Calculated properties

NaCu2(SO4)2(OH)·H2O in Cm / r2SCAN / E_f: -1.33 eV atom⁻¹
CsRb(N3)2 in I422 / r2SCAN / E_f: -0.18 eV atom⁻¹
Mn₅Sb₄ in P6̄m2 / r2SCAN / E_f: -0.11 eV atom⁻¹
Hf2Rh5P in Pbam / r2SCAN / E_f: -0.95 eV atom⁻¹
Nb2Rh3Pt in Cmmm / r2SCAN / E_f: -0.57 eV atom⁻¹
ThCsSe₂Cl in P2₁/m / r2SCAN+rVV10 / E_f: -2.10 eV atom⁻¹
SrAgAl6 in P4/mmm / r2SCAN / E_f: -0.17 eV atom⁻¹
Cu₂AgSe₃ in Cc / r2SCAN / E_f: -0.11 eV atom⁻¹
GaZnCa₂ in P4/mmm / r2SCAN / E_f: -0.37 eV atom⁻¹
Y2ScZnC in P4/mmm / r2SCAN / E_f: -0.41 eV atom⁻¹
C₃H₄N₂O₂ in C2/c / r2SCAN+rVV10 / E_f: -0.53 eV atom⁻¹
Pt2AuIn2 in P4/mbm / r2SCAN / E_f: -0.43 eV atom⁻¹
Zn₂MgY in P6₃/mmc / r2SCAN / E_f: -0.35 eV atom⁻¹
La2YSn in P4/mmm / r2SCAN / E_f: -0.51 eV atom⁻¹
MgICl in C2/m / r2SCAN+rVV10 / E_f: -1.70 eV atom⁻¹
Lu₂PbBr₂ in R3̄m / r2SCAN+rVV10 / E_f: -1.30 eV atom⁻¹
Hf3Ni4Sb4 in I-42m / r2SCAN / E_f: -0.67 eV atom⁻¹
Ga₃InAu₂ in P1̄ / r2SCAN / E_f: -0.15 eV atom⁻¹
Tl3Cu2ZnF9 in P-3m1 / r2SCAN / E_f: -2.02 eV atom⁻¹
BaAu5 in R32 / r2SCAN / E_f: -0.28 eV atom⁻¹
Al₇Y₆ in R3̄m / r2SCAN / E_f: -0.44 eV atom⁻¹
PuCaCs₂Cl₆ in Fm3̄m / r2SCAN+rVV10 / E_f: -2.49 eV atom⁻¹
LaPt4Zn in Cmmm / r2SCAN / E_f: -0.91 eV atom⁻¹
BiCa₂F in P4/nmm / r2SCAN / E_f: -2.20 eV atom⁻¹
Sr2Au6Sn in Fm-3m / r2SCAN / E_f: -0.56 eV atom⁻¹
Ga₂Rh₄Sr₃ in C2/m / r2SCAN / E_f: -0.53 eV atom⁻¹
Pt₄Ir in R3̄m / r2SCAN / E_f: 0.03 eV atom⁻¹
ScCa₂O₃ in Immm / r2SCAN / E_f: -3.13 eV atom⁻¹
YMn3B2 in P6/mmm / r2SCAN / E_f: -0.32 eV atom⁻¹
Au₂GeP₂ in C2/m / r2SCAN / E_f: -0.10 eV atom⁻¹
Co₅PrP₃ in Pnma / r2SCAN / E_f: -0.69 eV atom⁻¹
SrGeRuO5 in C2/c / r2SCAN / E_f: -2.00 eV atom⁻¹